single Ir adatom at an Ti-substituted B-type step of Ir(111), with every second edge atom replaced by Ti; DFT (PBEsol) (remark: the same calculation in r2SCAN+rVV10 missed its lab check on barriers; the adatom is metastable, as it's lower once it enters or rearranges the surface; the added element's arrangement is assumed); barrier for descending the step by exchange, from its upper edge: 0.174 eV; Ehrlich-Schwoebel barrier by exchange (descent saddle less terrace saddle): -0.752 eV